| Crystal | Space group | Case | Functional | Result |
|---|---|---|---|---|
| orthorhombic ZnGeN2 | Pna21 | - | r2SCAN meta-GGA | hydrogenic donor binding energy 29.4 meV; hydrogenic donor radius 24.4 Å; static permittivity ε_s in the screened Coulomb potential of a point charge 10.0 |
| CuNb4Se6Te2 | C2/m, #12 | - | r2SCAN meta-GGA | shear modulus 19 GPa; Young's modulus E 49 GPa |
| ordered Ga0.5Al0.5N | P3m1, #156 | (10-10) face | HSE06, as a correction to r²SCAN+rVV10 | HSE06 ionization potential 6.53 eV; electron affinity χ of the lowest-energy surface calculated with HSE06 2.10 eV |
| OZr4 | R-3, #148 | - | r2SCAN meta-GGA | shear modulus 60 GPa; Young's modulus E 157 GPa |